Calculations on stannite Ag₂ZnSnS₄ (biaxial ε∥ = +1%, (110) plane) with DFT (PBEsol) (remark: doubtful: the gap is so narrow that the bands may be crossed or inverted) yield a calculated minimum direct band gap of 0.096 eV.
With hybrid DFT (HSE06), we obtain for trigonal Ga₂InSb₂ (space group P-3m1, trigonal) an incompressibility of 38 GPa.
With PBEsol+SOC, we obtain for IrNiCu (space group P3m1) a D(E) averaged from about 0.2 eV below to about 0.2 eV above EF of 1.191 states/eV per atom, a highest spin magnetic moment among all atomic sites of 0.434 Bohr magnetons and a maximum absolute local orbital moment of 0.048 Bohr magnetons.
With hybrid DFT (HSE06), we obtain for open-framework Si (Si24) (under biaxial strain of +1% in the (010) plane, other dimensions fixed) a lowest q = 0 optical phonon frequency ν_opt (minus sign if imaginary) of 64.22 cm-1.